Simulation summary

C19H24N4O2 (P1, triclinic) by r2SCAN+rVV10 → gap slope with pressure -80.4 meV/GPa, calculated gap slope with log volume 1.05 eV, calculated least direct gap slope with log volume 1.07 eV, hydrostatic bulk modulus 13.0 GPa